Computed values

| Compound | Case | Functional | Remark | Result |
|---|---|---|---|---|
| single N atom inserted into amorphous W4N | average over simulation cells, zero-point energy not included | r2SCAN | not checked against measurements; the glass itself settled at a saddle, which makes this unsure; exchange with the host's own atoms wasn't searched, and may be easier; for H in metallic glasses such barriers are mostly above the measured ones; a learned potential made the glass | energy barrier to permeation per permeating atom measured from gas-phase N2 0.82 eV |
| monoclinic ZrO2 | As_O, O site with Zr coordination number 3 and average bond distance 2.09 Å, supercell moment 1 μB for charge +6, 0 μB for charge +5, metastable atomic arrangement for charge +6 | DD-r2SCAN | it has rearranged away from the named sites; one charge is never the lowest (negative U); an unsure charge correction; such values missed their lab check | lattice relaxation energy in charge state +6, starting from the relaxed structure of charge state +5 1.11 eV; mean number of phonons emitted (Huang–Rhys factor) on relaxing in charge state +6 from the charge +5 geometry 25; 1D effective phonon energy ħΩ, charge +6, +6/+5 CCD 38 meV; lattice relaxation energy in charge state +5, starting from the relaxed structure of charge state +6 1.37 eV; mean number of phonons emitted (Huang–Rhys factor) on relaxing in charge state +5 from the charge +6 geometry 31; 1D effective phonon energy ħΩ, charge +5, +6/+5 CCD 39 meV |